* B2 TiCo in Pm-3m, +4.5% shear strain between [001] and [110]: GGA-PBEsol lowest optical phonon frequency at Γ (imaginary shown as negative) 226.3 cm^-1
* RbNaTa2O6 in Fm-3m: HSE computed bandgap energy 3.54 eV
* ScAlPAs in R3m, -1% biaxial strain in the (11-20) plane: r²SCAN cell length c 40.33 angstrom, crystallographic density Dx 3.054 g cm⁻³, mean nearest-neighbor separation 2.459 angstrom, minimum first-shell distance around P 2.363 angstrom, longest center-to-vertex distance in the P coordination polyhedron 2.558 angstrom, strain component in the direction normal to (11-20) 0.980 %
* Cs3RbAg2P2 in Pm: r²SCAN mean Ag-site bond distance (CN = 2) 2.448 angstrom
* WMo2AlN4 in P3m1: MS1 electronic density of states near the Fermi level (within about 0.2 eV) 0.571 states/eV per atom
* In3AsS2Se4 in Cm: r²SCAN+D3(BJ) computed bandgap energy 0.83 eV
* Ga3AlP3As in Cm: GGA-PBEsol V/N 20.8 Å³/atom
* ZnCd4S2Se3 in R3m: r²SCAN V/N 26.2 Å³/atom
* AgSnGaF6 in P312: mBEEF me* 0.62 m₀
* TaW2ReP4 in C2: r²SCAN EPC constant λ 0.386, electron mean free path λ (300 K) 6.703 nm
* InVO4 in Cmcm: GGA-PBEsol static k value 9.4
* Zn3CoN in P4/mmm: r²SCAN V/N 12.5 Å³/atom
* Zn2Hg4Se5Te in P3m1, +2% biaxial strain in the (10-10) plane: HISS V/N 28.3 Å³/atom
* Ba2LaRuO6 in P-1: MACE-MPA-0+D3(BJ) (machine-learned potential) (remark: not the ground state) lowest optical phonon frequency at Γ (imaginary shown as negative) 41.31 cm^-1
* LaNbO4 in P2/c: r²SCAN mean Nb-site bond distance (CN = 6) 2.043 angstrom
* Au4GeBi2S in I-42m, on the lattice of In4GeBi2S: r²SCAN+D3(BJ)-ATM electronic density of states near the Fermi level (within about 0.2 eV) 0.670 states/eV per atom